Simulation summary

formula & symmetry & system & theory & remark & result \\
\hline
oxygen-vacancy–nitrogen complex near the interface of o-Hf$_{0.5}$Zr$_{0.5}$O$_2$(100) grown on a-Al$_2$O$_3$ & - & 0.7 angstroms inside the Al$_2$O$_3$ (amorphous) from interface 1 & HISS & one site in one model; a metastable level in HSE06; the passivant doesn't stay bonded at the defect; the same calculation in HSE06 missed its lab check & thermodynamic transition level (+4/+3) with respect to the valence band maximum of orthorhombic Hf$_{0.5}$Zr$_{0.5}$O$_2$ 2.08 eV \\
antiferrodistortive TiSrO$_3$ & - & $\mathrm{Rh_{Ti}}$, charge +1, spin 1, about C1 symmetry, nucleus: Sr with 12 O at 2.66 to 2.86 Å, 3.38 Å from the atom with the most spin & r2SCAN on HSE06 geometries & some of the distortion may be the host's own & ⁸⁷Sr quadrupole coupling e²Qq/h 6.51 MHz; atomic spin population (Voronoi partitioning) 0.002 electrons \\
amorphous gallium zinc oxide with an atomic Ga:Zn ratio of 1:2 & - & hydroxyl's H at interstitial H (charge +1) & r2SCAN meta-GGA & such values missed their lab check, which had only other elements; a learned potential made the glass; most sites include a lasting rearrangement of the glass & average of abs(C_Q) for hydrogen-2 over the 3 sites where the O it is bound to is bonded to 2 Zn 0.259 MHz; average of abs(C_Q) for hydrogen-2 over the 9 sites where the O it is bound to is bonded to 3 Zn 0.259 MHz \\
m-ZrO$_2$ & - & $\mathrm{Ge_{Zr}}$-$\mathrm{Nb_{Zr}}$ associate, minimum-energy configuration at every charge state & HSE06 hybrid DFT & not checked against measurements & lowest eigenvalue of the elastic dipole tensor in charge state -1, with the Fermi level at the VBM (positive for lattice expansion) 1.3 eV; intermediate principal value of the force dipole tensor (elastic dipole, positive for dilation of the crystal) in the -1 charge state, E$_F$ at the valence band top 4.8 eV; P$_{max}$(q = -1, E$_F$ = E$_{VBM}$), largest eigenvalue of the elastic dipole tensor (positive = expansion) 6.8 eV \\
short-circuited RuO$_2$(100)/Pca2_1-Hf$_{0.5}$Zr$_{0.5}$O$_2$(001)/RuO$_2$(100) heterostructure with each electrode terminated by its O plane & - & 8 cation planes thick, ordered alloy, rutile RuO2 strained to fit the film, abrupt single-domain model, polarization counted from cubic fluorite, with 1/2 O added for each outermost cation at its top interface, polarized toward the top interface, planes counted from the interface that the polarization points away from & r2SCAN+rVV10 & not checked against measurements & average Bader charge of the cations in cation plane 7 2.66 e; average Bader charge of the cations in cation plane 8 2.64 e \\
4H-SiC & P63mc & Ge on Si's site next to a vacancy of C, 4H polytype, charge 0, on the C site with 4 Si at 1.89 Å and the Si site with 4 C at 1.89 to 1.90 Å & r2SCAN meta-GGA & such values missed their lab check; the frozen core may make Si's shifts 10 to 20% too large & Si 2p E$_B$(defective) − E$_B$(pristine) in the initial-state picture for an atom 2.2 Å from the defect centre 0.32 eV; initial-state E$_B$(defective) − E$_B$(pristine) for Si 2p, averaged over 2 atoms 2.4 Å from the defect center 0.15 eV; initial-state E$_B$(defective) − E$_B$(pristine) for Si 2p, averaged over 4 atoms 3.2 Å from the defect center -0.09 eV; initial-state E$_B$(defective) − E$_B$(pristine) for Si 2p, averaged over 2 atoms 4.9 Å from the defect center 0.20 eV; Si 2p E$_B$(defective) − E$_B$(pristine) in the initial-state picture for an atom 5.2 Å from the defect centre 0.21 eV \\
H$_2$ on Al-terminated NiAl(100) & - & - & rev-vdW-DF2 & - & intramolecular H–H bond length of the adsorbed species 0.75 Å \\
missing O atom with S added, near the boundary of amorphous Al$_2$O$_3$ on amorphous InGaZnO$_4$ & - & 5.1 angstroms inside the Al$_2$O$_3$ (amorphous) from interface 1 & HSE06 hybrid DFT & one site in one model; one charge is only metastable; the glass itself may hold the carrier; the passivant doesn't stay bonded at the defect; the defect moves or rebonds away from this site; includes a wider rearrangement of the stack; this method missed its lab check & (+5/+4) charge transition level above the VBM of amorphous InGaZnO$_4$ 0.08 eV \\
gas-phase ligand exchange Ti(N(CH3)2)2Cl2 + AlH3 → TiH(N(CH3)2)2Cl + AlH2Cl & - & - & collision-limit rate theory on PBE0-D3(BJ)//ωB97X-D3(BJ) & not checked against measurements; no saddle was found, and the real rate may be far lower; one step's saddle wasn't found in DFT; the pair may be trapped as a complex & base-10 logarithm of an upper limit to the limiting high-pressure rate constant k$_∞$ in cm³ molecule⁻¹ s⁻¹ at 100 °C -13.1; base-10 logarithm of an upper limit to the limiting high-pressure rate constant k$_∞$ in cm³ molecule⁻¹ s⁻¹ at 200 °C -12.1; base-10 logarithm of an upper limit to the limiting high-pressure rate constant k$_∞$ in cm³ molecule⁻¹ s⁻¹ at 300 °C -11.4; base-10 logarithm of an upper limit to the limiting high-pressure rate constant k$_∞$ in cm³ molecule⁻¹ s⁻¹ at 400 °C -10.9 \\
ZrHfO$_4$ & No. 7 & $\mathrm{W_{Hf}}$-$\mathrm{Y_{Hf}}$ associate, polar orthorhombic phase, Hf and Zr in alternate (001) planes, charge 0, spin 1/2, about C1 symmetry, nucleus: Zr with 7 O at 2.02 to 2.27 Å, 3.41 Å from the atom with the most spin & HSE06 hybrid DFT & hardly checked against measurements for such a metal; the isotropic part lacks core polarization & ⁹¹Zr anisotropic hyperfine coupling constant b (A∥ = a + 2b) -0.75 MHz \\
amorphous In-Ga-Zn oxide (In:Ga:Zn = 3:1:2) & - & Ga atom (bonded to 4 O; 3.88 Å from the defect) at an O vacancy (charge 0; the missing O was bonded to 4 In; nearest metals In at 2.0 Å, In at 2.1 Å, In at 2.2 Å, In at 2.6 Å and Ga at 3.5 Å) & LAK on r2SCAN geometries & such values missed their lab check; a learned potential made the glass; includes a lasting rearrangement of the glass & gallium-71 quadrupolar coupling C_Q 12.0 MHz \\
a Si dangling bond (backed by one Ge, one O and one Si) near the interface of HfO2/SiO2 on Si0.5Ge0.5(001) strained to Si & - & 0.4 Å into the Si0.5Ge0.5 from interface 4, the lower (001) face of Si0.5Ge0.5 against SiO2, total charge 0, reaction: Si-H + H′2 → Si-H′ + HH′ & r2SCAN + harmonic transition-state theory & one path at one site in one model; only H's modes are counted; no tunnelling; the same calculation in HSE06 missed its lab check & forward-rate isotope ratio, H over D, at T = 125 °C 2.2; forward-rate isotope ratio, H over D, at T = 400 °C 2.1 \\